compound; system; method; remark; Fermi-referenced O 1s XPS binding energy calibrated to a single measured peak [eV]
bare Co(0001); "O atom (bonded to C, and to Co of the surface; one of 3 alike) of intact adsorbed Mo(CO)6, coverage 1.19 per nm²"; r²SCAN ΔSCF on r²SCAN+rVV10 geometries; "its lab check passed, but had no case like this; at best metastable, as a reacted form is lower"; 530.78